Calculated properties

When BaAg₂MnS₄ [I222, No. 23] ([001], [100] shear strain component = +2.25%) is calculated with DFT-HSE06, the net magnetization is 0.4 μB/atom.